DFT-HSE06 predicts that Ag6(PF6)F6 (R-3) has a size of the largest magnetic moment inside any silver atomic sphere of 0.11 μ_B.
r2SCAN shifted to the HSE06 gap predicts that YAg3S3 (R-3) has an ordinary refractive index at 589 nm of 2.96 and a refractive index along the c axis at 589 nm of 3.00.
r2SCAN+rVV10 predicts that Cl6InNaSr2 (#146) has an ab-plane effective electron mass of 1.3 m_e and an electron mass parallel to the c-axis of 0.97 m_e.
DFT-r2SCAN predicts that Au2Sn2Sr (#139) has a density of states at the Fermi energy of 0.33 per eV per atom.